Calculated properties

Rh$_5$Mn$_3$ (Amm2) by DFT (r2SCAN) => Mn 3d projected DOS at the Fermi level (states/eV per Mn atom) 0.60, Rh 4d projected DOS at the Fermi level (states/eV per Rh atom) 1.33